RPBE run on cubic trinickel silicide in Pm-3m, #221, off-center substitutional O at the Ni site (remark: not checked against measurements) finished: formation energy above that of the most favorable O site, at the Ni-rich extreme where the formation energy of a native defect falls to zero = 0.30 eV, formation energy above that of the most favorable O site, at the Si-rich extreme where the formation energy of a native defect falls to zero = 0.00 eV, E_f − E_f,min for O sites at mid-range chemical potentials = 0.00 eV
GGA-PBEsol run on orthorhombic titanium disilicide in Cmcm, #63, off-center substitutional O at the Ti site (remark: not checked against measurements) finished: formation energy above that of the most favorable O site, at the Ti-rich extreme where the formation energy of a native defect falls to zero = 2.41 eV, formation energy above that of the most favorable O site, at the Si-rich extreme where the formation energy of a native defect falls to zero = 0.00 eV, E_f − E_f,min for O sites at mid-range chemical potentials = 0.52 eV